delafossite CuFeO2 (space group R-3m) / PBE+D3 / calculated smallest valence-to-conduction band separation at the same k-point 0.25 eV
La3CuO2S3 (space group Pnma, No. 62), on the r2SCAN structure / HSE06 hybrid DFT / calculated smallest valence-to-conduction band separation at the same k-point 1.83 eV